PBEsol, with HSE06's band energies run on AsNaS₂ (P2₁/c) finished: acoustic scattering fraction of the p-type resistivity ρac/ρ (nearest 5%) = 5 %, hole transport lifetime τtr = 13 fs, hole mobility μh along the most favorable axis, calculated with full matrix elements = 18 cm²/Vs, magnitude of the Seebeck coefficient at a hole concentration of 10¹⁸ cm⁻³ in that model = 510 μV K⁻¹, m*_DOS,h (HSE06 bands) = 1.86 m0, product of the hole mobility and the 3/2 power of the relative DOS effective mass = 42 cm²/Vs
PBEsol, with HSE06's band energies run on In3AlO6 (R-3) finished: acoustic scattering fraction of the p-type resistivity ρac/ρ (nearest 5%) = 5 %, hole transport lifetime τtr = 6 fs, hole mobility μh along the tetragonal, trigonal or hexagonal c axis = 3 cm²/Vs, hole mobility μh along the most favorable axis, calculated with full matrix elements = 3 cm²/Vs, magnitude of the Seebeck coefficient at a hole concentration of 10¹⁸ cm⁻³ in that model = 730 μV K⁻¹, m*_DOS,h (HSE06 bands) = 11.70 m0
PBEsol, with HSE06's band energies run on CaGeF6 (Fm-3m) finished: acoustic scattering fraction of the p-type resistivity ρac/ρ (nearest 5%) = 0.00 %, hole transport lifetime τtr = 2 fs, hole mobility μh along the most favorable axis, calculated with full matrix elements = 0.0 cm²/Vs, magnitude of the Seebeck coefficient at a hole concentration of 10¹⁸ cm⁻³ in that model = 790 μV K⁻¹, m*_DOS,h (HSE06 bands) = 16.42 m0, product of the hole mobility and the 3/2 power of the relative DOS effective mass = 33 cm²/Vs